Simulation summary

* TlFeCl6 [R-3], spiral order, spins rotating in 120° steps: PBEsol net magnetic moment μ 0.00 Bohr magnetons per atom
* Zr4FeN2 [Cmcm], spins alternating (001) planes: SOGGA net magnetic moment μ 0.00 Bohr magnetons per atom
* ThCr2Si2-type SmCo2P2, uniaxially strained by +0.8% along [001]: BEEF-vdW net magnetic moment μ 1.43 Bohr magnetons per atom
* MoMnIr2 [P4/mmm]: r²SCAN (remark: doubtful) net magnetic moment μ 0.36 Bohr magnetons per atom
* Fe3Si [Fm-3m], uniaxially strained by +2.4% along [001]: LDA (VWN) net magnetic moment μ 1.10 Bohr magnetons per atom; vs measured: unstrained Fe3Si (D0_3 (AlFe3 type), Fm-3m): saturation moment per atom 1.21 μB (6.5 K)
* C10H12Br2CuN4O2 [P-1]: HSE06+D3(BJ) net magnetic moment μ 0.03 Bohr magnetons per atom
* ZrCo5 [P6/mmm]: PBEsol+SOC net magnetic moment μ 1.03 Bohr magnetons per atom
* FePd5Sb [P4/mmm]: mBEEF net magnetic moment μ 0.00 Bohr magnetons per atom
* CsVAs2O7 [C2], +4.5% biaxial strain in the (010) plane, other dimensions held: CAM-B3LYP net magnetic moment μ 0.18 Bohr magnetons per atom
* Hf4MnCu [P4/mmm]: AM05 net magnetic moment μ 0.08 Bohr magnetons per atom
* Fe2B [I4/mcm], -2.4% equibiaxial strain in (001): PBEsol net magnetic moment μ 1.04 Bohr magnetons per atom; vs measured: unstrained Fe2B (I4/mcm): saturation moment per atom 1.27 μB (extrapolated to 0 K)
* spinel GeFe2O4: LDA net magnetic moment μ 1.14 Bohr magnetons per atom
* alpha-NiMoO4, +2.4% biaxial strain parallel to (100), zero out-of-plane strain: r²SCAN net magnetic moment μ 0.33 Bohr magnetons per atom
* K4Co7O16 [P2_1]: PBEsol (remark: doubtful: two programs disagree under PBEsol) net magnetic moment μ 0.41 Bohr magnetons per atom
* V3SnO8 [P2], +2.25% biaxial strain parallel to (100), zero out-of-plane strain: MGGAC net magnetic moment μ 0.25 Bohr magnetons per atom
* KFeO3 [Pm-3m]: r²SCAN net magnetic moment μ 0.88 Bohr magnetons per atom
* Gd6TaO12 [R-3]: OFR2 net magnetic moment μ 2.16 Bohr magnetons per atom
* Fe7Co [I4/mmm]: PBEsol net magnetic moment μ 2.22 Bohr magnetons per atom
* Li2CrCl4 [C2/m]: r²SCAN net magnetic moment μ 0.00 Bohr magnetons per atom
* Co [R-3m]: PBEsol+SOC net magnetic moment μ 1.61 Bohr magnetons per atom; vs measured: Co (P63/mmc): saturation moment per atom 1.7 μB (0 K)
* Ni5Mn3 [I4/mmm]: r²SCAN net magnetic moment μ 1.86 Bohr magnetons per atom
* CoPtNi2Cu4 [I4mm]: PBEsol net magnetic moment μ 0.32 Bohr magnetons per atom
* 1T-VTe2, uniaxially strained by +0.5% along [0001]: rev-vdW-DF2 net magnetic moment μ 0.25 Bohr magnetons per atom
* TiMnPdCd [Pmmm], +1.5% biaxial strain parallel to (010), zero out-of-plane strain: r²SCAN (remark: doubtful) net magnetic moment μ 0.40 Bohr magnetons per atom
* Zn3TlFeO6 [R3m]: EV93 net magnetic moment μ 0.27 Bohr magnetons per atom
* SrFeSn2Ge [I4mm]: PBEsol net magnetic moment μ 0.14 Bohr magnetons per atom
* Na2IrF6 [P-31m], at 2.5 GPa: r²SCAN net magnetic moment μ 0.11 Bohr magnetons per atom
* HfFeIr6 [Fm-3m]: PBEsol (remark: not the ground state) net magnetic moment μ 0.31 Bohr magnetons per atom
* W2FePt9 [P4/mmm]: r²SCAN-L net magnetic moment μ 0.36 Bohr magnetons per atom
* TaCo3 [I4/mmm]: r²SCAN net magnetic moment μ 0.69 Bohr magnetons per atom
* LaNd2SnO [P4/mmm], +1% equibiaxial strain in (001): LDA+U net magnetic moment μ 1.40 Bohr magnetons per atom
* La2Rh4CoBi3 [P-4m2]: N12 net magnetic moment μ 0.20 Bohr magnetons per atom